| crystal | space group | functional | colour parameter L* | a* coordinate in CIELAB color space | CIELAB yellow-blue coordinate b* | C* |
|---|---|---|---|---|---|---|
| La2Rh3AuSn4 | P-4m2 | r2SCAN | 75 | -4 | 11 | 12 |
| Ta14NbIr | Cmmm | r2SCAN | 78 | 1 | 3 | 3 |
| Ca-Pd-In compound Ca$_3$Pd$_2$In$_9$ | No. 71 | r2SCAN | 82 | 2 | 0.00 | 2 |
| Au5Zn2Al2 | C2/m | r2SCAN | 88 | 1 | 0.00 | 1 |
| zirconium iron phosphide (Zr$_2$Fe$_{12}$P$_7$) | No. 174 | r2SCAN | 77 | 1 | 2 | 2 |
| LaNi2GaP | P4/nmm | r2SCAN | 72 | -1 | 2 | 2 |
| Ag-Bi compound AgBi | No. 194 | r2SCAN+rVV10 | 85 | 6 | -2 | 6 |
| Ba-Zn-Ga compound BaZnGa | No. 2 | r2SCAN | 74 | 3 | 0.00 | 3 |
| niobium gallium carbide (Nb$_{10}$Ga$_6$C) | No. 162 | r2SCAN | 79 | 0.00 | 4 | 4 |
| Rh-Ag-Zn compound Rh$_3$AgZn$_4$ | No. 123 | r2SCAN | 79 | -1 | 2 | 2 |
| hafnium copper germanide (Hf$_2$CuGe$_4$) | No. 63 | r2SCAN | 80 | 0.00 | 6 | 6 |
| Ru-Rh-Pt compound RuRh$_4$Pt$_4$ | No. 139 | r2SCAN | 91 | -1 | 3 | 3 |
| barium gold oxide (BaAuO$_2$) | No. 194 | r2SCAN | 50 | 1 | -7 | 7 |
| C15 YbRh$_2$ | - | r2SCAN | 86 | 0.00 | 10 | 10 |
| Nb-Pd-Zn compound NbPd$_9$Zn$_2$ | No. 123 | r2SCAN | 85 | -3 | 6 | 7 |
| Ni$_9$Ge$_2$Sb | No. 123 | r2SCAN | 85 | 0.00 | 10 | 10 |
| Sc-Ni-Zn compound Sc$_2$Ni$_2$Zn | No. 127 | r2SCAN | 81 | 3 | 3 | 4 |
| Sr-Pt compound Sr$_4$Pt | No. 64 | r2SCAN+rVV10 | 83 | -3 | 9 | 9 |
| Sc-Ni-Zn compound Sc$_2$NiZn | No. 123 | r2SCAN | 67 | -1 | -5 | 5 |
| V$_4$SiC$_2$S | No. 187 | r2SCAN | 78 | -2 | 10 | 10 |
| Ba2InSi | Amm2 | r2SCAN | 71 | 2 | -3 | 4 |
| Mg4Ag3Zn | R-3m | r2SCAN | 94 | -1 | -1 | 1 |
| Ca-In-Ga compound CaIn$_4$Ga$_2$ | No. 65 | r2SCAN | 90 | 0.00 | 0.00 | 0.00 |
| ordered YAu$_2$In$_{0.5}$Ga$_{1.5}$ | No. 115 | r2SCAN | 77 | 2 | 5 | 5 |